| formula | system | theory | remark | result |
|---|---|---|---|---|
| neutral Mn atom interacting with a neutral Pd atom in vacuum | lowest electronic state found, relative to the separate atoms | scalar-relativistic CCSD(T) | not checked against measurements | pair interaction energy at an interatomic distance of 0.7 Å 553.2 eV; pair interaction energy at an interatomic distance of 0.8 Å 317.4 eV; pair interaction energy at an interatomic distance of 0.9 Å 190.1 eV; pair interaction energy at an interatomic distance of 1 Å 116.9 eV; pair interaction energy at an interatomic distance of 1.1 Å 72.39 eV; pair interaction energy at an interatomic distance of 1.2 Å 45.12 eV |
| neutral Xe atom interacting with a neutral Hf atom in vacuum | lowest electronic state found, relative to the separate atoms | scalar-relativistic CCSD(T) | not checked against measurements; lacks spin-orbit coupling, which matters here | pair interaction energy at an interatomic distance of 2 Å 8.457 eV; pair interaction energy at an interatomic distance of 2.2 Å 4.250 eV; pair interaction energy at an interatomic distance of 2.4 Å 2.107 eV; pair interaction energy at an interatomic distance of 2.6 Å 1.067 eV; pair interaction energy at an interatomic distance of 2.8 Å 0.573 eV; pair interaction energy at an interatomic distance of 3 Å 0.332 eV |